Calculations on a Zr_i center in diamond cubic Si (#227) (charge +2, spin 1, about C3v symmetry, nucleus: Si with 4 Si at 2.35 Å, 6.12 Å from the atom with the most spin, mean of 6 alike) with r2SCAN on HSE06 geometries yield a N↑ − N↓ in the atom's Voronoi cell of 0.009 electrons.
Calculations on the F_i–N_C center in 4H-SiC (4H polytype, charge +1, spin 1/2, on the quasi-cubic site of C, about Cs symmetry, nucleus: Si with 4 C at 1.87 to 1.91 Å, 2.44 Å from the atom with the most spin) with PBEsol on HSE06 geometries (remark: this charge is never the stable one) yield a N↑ − N↓ in the atom's Voronoi cell of 0.003 electrons.
Calculations on the N_O–N_O center in monoclinic HfO2 (charge -1, spin 1/2, on the O site with 4 Hf at a mean 2.20 Å and the O site with 4 Hf at a mean 2.20 Å, about Ci symmetry, nucleus: Hf with 6 O at 2.04 to 2.26 Å and 1 N at 2.17 Å, 2.17 Å from the atom with the most spin, mean of 2 alike) with DD-PBE0 on HSE06 geometries (remark: this charge is never the stable one) yield a N↑ − N↓ in the atom's Voronoi cell of 0.008 electrons.